With r2SCAN meta-GGA, we obtain for the (112) surface of Pd5InP (P4/mmm) a work function φ of 4.74 eV.
With r2SCAN meta-GGA, we obtain for W3Zr2Si4(021) (Pnma) a work function φ of 4.37 eV.
Calculations on Mg4BaSi3(112) (P4/mmm) with GGA-PBEsol yield a work function φ of 3.70 eV.
Calculations on Rh3Mg2Si(132) (Cmmm) with r2SCAN meta-GGA yield a work function φ of 4.34 eV.
With GGA-PBEsol, we obtain for NiHf4Ge4(112) (C2/m) (spin-restricted) a work function φ of 4.33 eV.
Calculations on the (211) surface of Nb3Te (Pm-3n) with DFT-LDA yield a work function φ of 4.03 eV.
Calculations on Fe4V(011) (Fmmm) with r2SCAN meta-GGA yield a work function φ of 4.35 eV.
Calculations on Ga3Ir(201) (P42/n) with r2SCAN meta-GGA yield a work function φ of 4.32 eV.
Calculations on epsilon-FeSi(100) (P213) (spin-restricted) with r2SCAN meta-GGA yield a work function φ of 4.57 eV.
With r2SCAN meta-GGA, we obtain for the (021) surface of ScSi2 (Cmcm) a work function φ of 4.37 eV.
With r2SCAN meta-GGA, we obtain for MoWB(101) (Fmmm) a work function φ of 4.04 eV.
With r2SCAN meta-GGA, we obtain for Fe2Ti3Si3(11-20) (P63/mcm) a work function φ of 4.70 eV.